Simulation summary

With DFT (PBEsol), we obtain for 2H-SiC (initial structure: wurtzite) (remark: doubtful: it includes the strain energy of another functional's geometry) a total energy with respect to the R3m structure of 2.93 meV atom⁻¹.